Calculated properties

According to RPBE, a two-dimensional (2D) nanosheet of MoReWS₆ (remark: doubtful: the cell and its end members may not have kept one structure) has a ΔE_mix vs. isostructural 2D WMo₂S₆ and 2D WRe₂S₆ of 3.616 meV atom⁻¹.

At the LDA level, Hg substituting for Ga (next to 2 As and 2 Sb) in GaAlAsSb (Cm) (1 in 8) (remark: doubtful: it includes the strain energy of another functional's geometry) shows a substitution energy of 0.9 eV.

At the r²SCAN level, orthorhombic W₂Ta (Fmmm) (remark: doubtful: it includes the strain energy of another functional's geometry) shows a formation energy of -0.1 eV per atom.

According to HSE06@PBE, the (11-20) surface of w-BN (P63mc) (7.6 Å film) has a calculated energy gap of 5.5 eV. Experimentally, bulk BN (hexagonal, P63/mmc) has a band gap of 6.0 eV.

At the GGA-PBE level, Ba3Zr2SnO9 (Cmmm) shows a GH of 89.78 GPa, an E_Hill of 223.3 GPa, a Hill-averaged Poisson ratio of 0.243, a longitudinal sound velocity vl (polycrystalline) of 6.451 km s⁻¹, an aggregate shear-wave velocity VS of 3.756 km s⁻¹ and a Debye temperature from elastic constants of 504.0 K.

At the optB86b-vdW level, a neutral H interstitial in GeS (R3m) (32-atom cell, Ge-rich) (remark: doubtful: it includes the strain energy of another functional's geometry) shows a formation enthalpy of 1.8 eV.

According to r²SCAN, CoPdGe (P4/nmm) has a DOS near EF (about ±0.2 eV) of 0.600 states/eV per atom, a spin polarisation near the Fermi level of -73.85 % and a maximum spin magnetic moment on a single atom of 0.995 Bohr magnetons.

According to GGA-PBEsol, a (10-10) slab of trigonal LiSbTe₂ (P-3m1) (3.7 Å slab) has a calculated energy gap of 0.0 eV.

According to MACE-MPA-0 (machine-learned potential), monoclinic GaInCd₃GeO₈ (Cm) has a highest Γ-point phonon frequency of the simulation cell of 686.6 cm^-1.

According to optB88-vdW, a two-dimensional (2D) nanosheet of monoclinic SnTaS₄ (P2/m) (1 ML) has a work function of 5.9 eV.

At the GGA-PBEsol level, monoclinic Al₆As₃Sb₂P (Cm) (remark: doubtful) shows an electron effective mass m* of 0.32 m0.

According to GGA-PBEsol, hexagonal Al₃Lu (P6₃/mmc) has a volume per atom of 18 A^3/atom.

According to GGA-PBEsol, a neutral Ti vacancy (V_Ti) in orthorhombic AlTi₂N (Cmcm) (biaxial ε∥ = -0.5%, (10-10) plane in the ordered lattice's basis, cell size 32 atoms) has a DOS near EF (about ±0.4 eV) of 0.437 states/eV per atom.

At the WC level, Au2InSb (P21/m) shows a calculated energy gap of 0.0 eV.

According to LDA, triclinic titanium tribromide (TiBr₃) (P-1) (remark: doubtful: it includes the strain energy of another functional's geometry) has a formation energy of -1.6 eV per atom. As measured, TiBr3 (phase not stated) has a formation enthalpy of -548.5 kJ/mol, or -1.421 eV/atom (298 K).

According to GGA-PBEsol, substitutional Co on the Ru site (Co_Ru) in rhombohedral Al₄NiRu (R-3m) (1 in every 4 substituted) has a DOS near EF (about ±0.4 eV) of 0.493 states/eV per atom.